First-principles data

According to MACE-MPA-0 (machine-learned potential), Cd$_2$TiGeO$_6$ (R3) (remark: without LO-TO splitting) has a maximum zone-center phonon frequency (no LO-TO splitting) of 652 cm-1.
According to LDA, the aluminum gallium sulfide AlGaS$_3$ (R32) has an E$_f$ of -1.09 eV atom⁻¹.
According to SevenNet-0 (machine-learned potential), the niobium manganese cobalt antimonide Nb$_2$MnCoSb$_2$ (R3m) has a bulk modulus of 152 GPa.
At the PBEsol level, the indium copper oxide InCu$_3$O$_2$ (R$\bar{3}$m) (-0.8% equibiaxial strain in (0001)) shows an out-of-plane strain normal to (0001) of 0.894 %.